Simulation summary

compound, symmetry, method, result, experiment
MnSb₂S₄, #166, r²SCAN+rVV10, density 4.53 g/cm³; energy above competing phases 67 meV/atom; cohesive energy 3.53 eV/atom, "MnSb2S4 (Pnma): density = 4.512 g/cm³ (single crystal, 295 K, X-ray density, single-crystal X-ray diffraction)"
Nd2AlTiO5N, P21/m, r²SCAN+rVV10, density 6.75 g/cm³; energy above competing phases 26 meV/atom, -
NiLaC, #131, r²SCAN, density 6.71 g/cm³; energy above competing phases -17 meV/atom; cohesive energy 5.73 eV/atom; states at Fermi level 0.37 per eV per atom, -
NbTi₄N₃, #194, r²SCAN, density 5.81 g/cm³; energy above competing phases 66 meV/atom; cohesive energy 6.42 eV/atom; states at Fermi level 0.77 per eV per atom, -
Y₃Gd₄LaO₈Te₂F₄, #99, r²SCAN, density 6.78 g/cm³; energy above competing phases 26 meV/atom; cohesive energy 6.59 eV/atom, -
AlYO, #129, r²SCAN, density 3.74 g/cm³; energy above competing phases 204 meV/atom; cohesive energy 5.68 eV/atom; states at Fermi level 0.34 per eV per atom, -
Ga₂Ni₂CoGe, #19, r²SCAN, density 8.82 g/cm³; energy above competing phases 44 meV/atom; cohesive energy 4.20 eV/atom; states at Fermi level 0.31 per eV per atom, -
KC6, P6/mmm, r²SCAN, density 2.17 g/cm³; energy above competing phases 8 meV/atom; cohesive energy 6.69 eV/atom; states at Fermi level 0.24 per eV per atom, -
PdCs₄, #124, r²SCAN+rVV10, density 2.92 g/cm³; cohesive energy 1.43 eV/atom; states at Fermi level 0.411 per eV per atom, -
ordered W₀.₅Mo₀.₅TeS, #26, r²SCAN+rVV10, density 7.74 g/cm³; cohesive energy 4.75 eV/atom, -
Zn₇Be₂As₆, #2, r²SCAN, density 5.40 g/cm³; energy above competing phases 42 meV/atom; cohesive energy 2.51 eV/atom, -
CaB₃O₆H, #33, r²SCAN, density 2.74 g/cm³; energy above competing phases -1 meV/atom; cohesive energy 6.26 eV/atom, "CaB3O6H (fabianite, P21/c): density = 2.783 g/cm³"
DyBO3, Pnma, r²SCAN, density 6.92 g/cm³; energy above competing phases 55 meV/atom, "DyBO3 (χ-DyBO3 (triclinic), P-1): density = 7.113 g/cm³ (polymorph made under high pressure)"
ordered CuIn₁.₅Ga₀.₅, #115, PBEsol, density 7.74 g/cm³; energy above competing phases 44 meV/atom; states at Fermi level 0.33 per eV per atom, -
VTaTi₂C₄, #119, r²SCAN, density 7.71 g/cm³; energy above competing phases 48 meV/atom; cohesive energy 7.37 eV/atom; states at Fermi level 0.30 per eV per atom, -
Li2BeSnTe4, Pm, r²SCAN+rVV10, density 4.97 g/cm³; energy above competing phases 100 meV/atom; cohesive energy 3.11 eV/atom; states at Fermi level 0.30 per eV per atom, -